* c-Si, pair made of a Bi substitutional and a native Si interstitial, charge 0, spin 1/2, about Cs symmetry, nucleus: Si with 4 Si at 2.33 to 2.41 Å, 3.22 Å from the atom with the most spin, mean of 2 alike: DD-PBE0 on HSE06 geometries net unpaired spin inside the atomic Voronoi polyhedron 0.019 electrons
* 4H-SiC [P63mc, No. 186], Pd replacing Si, 4H polytype, charge 0, spin 1, on the hexagonal site of Si, about Cs symmetry, nucleus: Pd with 4 C at 2.03 to 2.10 Å, part of the defect and with the most spin: r2SCAN on HSE06 geometries (remark: the ground state is unsure) net unpaired spin inside the atomic Voronoi polyhedron 0.586 electrons